Simulation summary

formula & case & theory & work function [eV] \\
\hline
AlGeTe3 & Bi replacing Ge in a sheet, 1 out of 4 & r2SCAN & 5.36 \\